LiPo4Te3 (space group P3121); r²SCAN+rVV10; density 7.60 g/cm³; energy above competing phases 30 meV/atom; cohesive energy 2.55 eV/atom; states at Fermi level 0.40 per eV per atom
V2O5 (vanadium(V) oxide) (space group C2/m), temperature: 300; r²SCAN+U+rVV10; lattice thermal conductivity along c at 300 K by the Boltzmann equation in r2SCAN+U 3.96 W/(m K) [observed: V2O5 (Pmmn): thermal conductivity 4.4 W/(m K) (298 K)]
Ni3CuSi4 (space group Pm); DFT (r2SCAN); shear modulus 69 GPa; Young's modulus 181 GPa
YNb3O6 (space group P6322); hybrid DFT (HSE06); magnetic moment 0.00 μB/atom